Calculations on SrAg<sub>2</sub>GeS<sub>2</sub>Se<sub>2</sub> (P1, #1) (P1 order with 50% unlike pairs) with PET-OMAD-S (machine-learned potential) yield an energy relative to the C2 order of 2.401 meV/atom.

Calculations on ordered Sr<sub>0.5</sub>Ca<sub>0.5</sub>S<sub>2</sub> (P4/nbm, #125) with r2SCAN meta-GGA yield a volume of 22 Å³ per atom.

Calculations on Ta<sub>3</sub>V<sub>3</sub>N<sub>10</sub> (Amm2, #38) with r2SCAN meta-GGA yield a hole mass (harmonic mean over directions) of 0.456 m_e.

With DD-r2SCANH, we obtain for 4H-stannic sulfide an onset of strong absorption (10 per μm) of 3.473 eV, a reflectance at 589 nm of 20.99 %, a refractive index at 589 nm of 2.691, an extinction coefficient at 589 nm of 0.000, a refractive index at 193 nm of 3.246 and an extinction coefficient at 193 nm of 1.665. Measurements on SnS2 (P-3m1) find a refractive index of 2.85 (in the basal plane).

Calculations on Sr<sub>3</sub>Ta<sub>2</sub>O<sub>3</sub>S<sub>4</sub> (P6<sub>3</sub>, #173) with DFT (PBEsol) yield a density of states within about 0.4 eV of the Fermi level of 0.281 states/eV per atom.

With WC, we obtain for TiP (I41md) a density of states within about 0.2 eV of the Fermi level of 0.896 states/eV per atom, a mean Fermi velocity of 1.907 10⁵ m/s, a spin polarisation near the Fermi level of -4.64 % and a largest spin moment on one atom of 0.239 μB.

With PET-MAD-S 1.6+D3(BJ) (machine-learned potential), we obtain for MgZn3SeTe3 (R3m) (on the lattice of MgCd3SeTe3) a shear modulus (Hill average) of 19.20 GPa, a Young's modulus (Hill average) of 45.03 GPa, an elastic constant C11 of 53.05 GPa, an elastic constant C12 of 10.48 GPa, an elastic constant C13 of 6.21 GPa and an elastic constant C33 of 54.46 GPa.

Calculations on C<sub>5</sub>FeSe<sub>5</sub> (C2/c, #15) (-1% biaxial strain in the (100) plane) with r2SCAN+rVV10 yield a longest distance from C to its first shell of neighbours of 1.786 Å.

With EAM (force field), we obtain for CuCo<sub>2</sub>Ni (I-4m2, #119) a bulk modulus of 167 GPa.

Calculations on Ti<sub>6</sub>CoS<sub>2</sub> (P-62m, #189) (+5.4% shear strain between [0001] and [1-100]) with r2SCAN meta-GGA yield a density of states within about 0.2 eV of the Fermi level of 0.615 states/eV per atom, an energy relative to the unstrained cell of 13.03 meV/atom and a shear stress of 5.348 GPa.

Calculations on GaNbO<sub>4</sub> (gallium orthoniobate) (Pnc2, #30) with DFT (PBEsol) yield a lowest optical phonon at the zone centre (negative if imaginary) of 120.4 cm⁻¹, a mean electronic relative permittivity of 5.567 and a long-wavelength refractive index (mean over directions) of 2.360.

With r2SCAN+rVV10, we obtain for ordered Sn<sub>0.5</sub>Ge<sub>1.5</sub>O<sub>3</sub> (R3, #146) a mean electron mass of 1.34 electron masses.